Computed values

Within r²SCAN, ZrWGe2Si2 [C2/m] (at 2.5 GPa) is found to have a cell volume per atom of 15.5 A^3/atom. Within r²SCAN, NbRuCo4 [F-43m] (remark: doubtful) is found to have a cell volume per atom of 12.3 A^3/atom. Pd3Co [P6_3/mmc] was studied in r²SCAN, where its cell volume per atom equals 14.2 A^3/atom. Within GGA-PBEsol, TaPd2In [P4/mmm] is found to have a cell volume per atom of 17.0 A^3/atom. Within MACE-MPA-0 (machine-learned potential), MnFeCoNi5 [Amm2] is found to have a cell volume per atom of 11.3 A^3/atom. Rh2Al3 [P-3m1] was studied in GGA-PBEsol, where its cell volume per atom equals 15.2 A^3/atom. Ni3Zn [I4/mmm] was studied in CHGNet 0.3.0 (machine-learned potential), where its cell volume per atom equals 11.3 A^3/atom. TcAgF6 [R-3] was studied in GGA-PBEsol, where its cell volume per atom equals 14.5 A^3/atom. Bi2LaAlO6 [R3] was studied in MACE-MPA-0+D3(BJ) (machine-learned potential), where its cell volume per atom equals 14.3 A^3/atom. ScGe2SbTe5 [P3m1] was studied in optPBE-vdW, where its cell volume per atom equals 30.4 A^3/atom. TiMoN2 [P63/mmc] was studied in PET-OMat-S (machine-learned potential), where its cell volume per atom equals 9.9 A^3/atom. Within optPBE-vdW, BaIn6Si2 [P4/mmm] is found to have a cell volume per atom of 27.6 A^3/atom. Within GGA-PBEsol, HfZrSiO6 [I4mm] is found to have a cell volume per atom of 9.9 A^3/atom. Na6CuS4 [P63mc] was studied in r²SCAN, where its cell volume per atom equals 20.8 A^3/atom. Ta3Ru2CN4 [P3m1] was studied in LDA, where its cell volume per atom equals 10.3 A^3/atom. In2PbZrO6 [R3] was studied in SevenNet-l3i5+D3(BJ) (machine-learned potential), where its cell volume per atom equals 14.1 A^3/atom. Within GGA-PBEsol, ordered Ti4FeIn0.5Ga2.5 [I4/mmm] is found to have a cell volume per atom of 14.9 A^3/atom. Within optB88-vdW, Sr2SnRuO6 [C2/m] is found to have a cell volume per atom of 13.2 A^3/atom. Within GGA-PBEsol, BaY2Se3 [P-3m1] (P3m1 order with 33% unlike pairs) is found to have a cell volume per atom of 26.2 A^3/atom. CaHgAl4Ge2 [R-3m] was studied in PET-OMat-S (machine-learned potential), where its cell volume per atom equals 21.6 A^3/atom. Within GGA-PBEsol, MnFePtNi5 [Amm2] is found to have a cell volume per atom of 11.4 A^3/atom. Within optPBE-vdW, CS2 (carbon bisulfide) [P4_2/mnm] is found to have a cell volume per atom of 28.2 A^3/atom. Ba3SrAu2O [C2/m] (+1% uniaxial strain along [010]) was studied in r²SCAN, where its cell volume per atom equals 32.2 A^3/atom. Within LDA, C5N4 [R3c] is found to have a cell volume per atom of 12.5 A^3/atom.